With r²SCAN+rVV10, we obtain for a P4/nmm BiOCl (001)/P4/nmm BiOI (001) stack, lattice match 2 a work of separation of 0.193 J/m², a shortest distance across of 3.51 Å and an interface dipole of 0.0440 eV.
With DFT-r2SCAN, we obtain for Ta2Be in I4/mcm a formation energy of -0.2 eV/atom.
With r²SCAN+rVV10 with HSE06 band edges, we obtain for the P-3m1 MgCl2 (0001)/R-3m KDyS2 (10-14) heterointerface (remark: 4f levels left out) a valence offset (film less substrate) of -3.79 eV and a conduction offset (film less substrate) of 0.0552 eV.
With r²SCAN+rVV10, we obtain for a P4/mmm MnIr (112)/Fm-3m CaS (100) stack (remark: this method failed a lab check: work of separation) a work of separation of 1.67 J/m².
Calculations on the MgS0.875Te0.125–ZnSe heterointerface, coherently strained to (001)-oriented Zn0.875Cd0.125Se with HSE06 + SOC yield an electron barrier from the first layer into the second of -0.541 eV, a hole barrier from the first layer into the second of -0.633 eV, a calculated first layer's gap of 3.43 eV and a calculated second layer's gap of 2.25 eV.
Calculations on a Cmcm InI (010)/Pca2_1 HfO2 (110) stack with r²SCAN+rVV10 yield a work of separation of 0.787 J/m², a shortest distance across of 2.35 Å and an interface dipole of 0.696 eV.
With DFT-r2SCAN, we obtain for Ti2Ir5Ga in P4/mmm a volume of 14 Å³/atom.
Calculations on a F-43m AgI (100)/F-43m ScAuSn (100) stack, lattice match 3 with r²SCAN+rVV10 yield a work of separation of 1.10 J/m², a shortest distance across of 2.76 Å and an interface dipole of -0.0376 eV.
Calculations on the Fd-3m CoAl2O4 (110)/F-43m InP (110) heterointerface with r²SCAN+rVV10 with HSE06 band edges yield a valence offset (film less substrate) of -1.61 eV and a conduction offset (film less substrate) of 2.09 eV.
Calculations on a bilayer with GaS on top of HfS2 with r²SCAN+rVV10 with HSE06 band edges yield an electron barrier from the lower sheet into the upper of 1.34 eV.
Calculations on PtTe2 on PtSSe with r²SCAN+rVV10 with HSE06 band edges (remark: this method failed a lab check: barrier for holes) yield a hole barrier from the lower sheet into the upper of -1.40 eV.
With r²SCAN+rVV10 with HSE06 band edges, we obtain for Pm-3m FeCo(110) on P42/mnm GeO2(110) (remark: this method failed a lab check: a barrier's change between two metals on one substrate) an electron barrier of 0.673 eV and a hole barrier of 3.08 eV.